Simulation summary

According to HSE06, Ge2BiSb3Te5Se3 [#8] (remark: doubtful: it includes the strain energy of another functional's geometry) has a ΔH_mix relative to Ge2BiSb3Te8 (Cm) and Ge2BiSb3Se8 (Cm) of 14.94 meV/atom.
At the PET-OMat-S (machine-learned potential) level, Ge2BiSb3Te4Se4 [Cm] (remark: doubtful: the cell and its end members may not have kept one structure) shows a ΔH_mix relative to Ge2BiSb3Te8 (Cm) and Ge2BiSb3Se8 (Cm) of 26.90 meV/atom.